First-principles data

Task: estimate the r2SCAN molecular dynamics result for the recoil ejection of MoF from the surface of surface obtained by adding 7.6 F atoms per nm² to bare Mo(100) (outward-normal kick to the whole MoF group incl. shared ligands, 9 Mo-Mo, 1 Mo-F and 1 F-Mo bonds to the surface, Mo 1.52 Å below the highest atom, 0.79 nm² cell, 0 K, single trajectory at 8.575 eV recoil).
Answer: magnetic moment within the MoF's atomic spheres (at 165.95 fs) 3.93 μB, magnetic moment within the MoF's atomic spheres (at 201.91 fs) 3.91 μB and magnetic moment within the MoF's atomic spheres (at 244.41 fs) 3.98 μB